[PBEsol] TaW (Cmmm, No. 65), (100) in-plane biaxial strain of -3.6%, no out-of-plane cell relaxation (remark: without LO-TO splitting): highest zone-center phonon = 236 cm-1